DFT results

formula	symmetry	method	V$_{zz}$(Y) [×10²¹ V/m²]	asymmetry parameter of the electric field gradient at Y	V$_{zz}$(Ni) [×10²¹ V/m²]	asymmetry parameter of the electric field gradient at Ni	unsigned quadrupole coupling constant (QCC) of Ni [MHz]	highest Ni NQR frequency [MHz]
Y3Ni2AuIn3	P-62m	DFT (r2SCAN)	2.38	0.64	7.43	0.00	29.1	14.6